We ran r2SCAN with HSE06's shift on amorphous Ge33Te49S18 (remark: a learned potential made the glass) and found that its n(1550 nm) is 3.754.
When amorphous Se57Sb31Si6Te6 is calculated with r2SCAN with HSE06's shift (remark: a learned potential made the glass), the n(1550 nm) is 3.102.